DFT results

Within PET-MAD-S 1.6+D3(BJ) (machine-learned potential), Cd2SiGeAs4 [I-4] is found to have a polycrystalline shear modulus in the Voigt-Reuss-Hill approximation of 31.39 GPa, an isotropic Young's modulus in the Voigt–Reuss–Hill (VRH) scheme of 81.07 GPa, a highest zone-center phonon frequency of the computed cell of 377.2 cm^-1, a mixing energy relative to CdSiAs2 and CdGeAs2 in the I-42d structure of -1.378 meV atom⁻¹, a νH of 0.291 and a longitudinal wave speed cL in a polycrystal of 4.460 km s⁻¹.

rhombohedral La2GaAlO6 [R-3] was studied in MACE-MPA-0 (machine-learned potential) (remark: doubtful: the cell is unstable against strain in DFT), where its polycrystalline shear modulus in the Voigt-Reuss-Hill approximation equals 91.69 GPa, its isotropic Young's modulus in the Voigt–Reuss–Hill (VRH) scheme equals 235.2 GPa, its c11 equals 312.4 GPa, its c12 equals 132.0 GPa, its c13 equals 100.4 GPa and its c33 equals 332.0 GPa.